Simulation summary

* γ-Sr2GeSe4, As substitutional on Se (As(Se)) (3-fold site), sublattice concentration 1/16: PBEsol+D3 total magnetic moment per cell 1 μB, largest single-site spin moment (m_max) 0.626 μB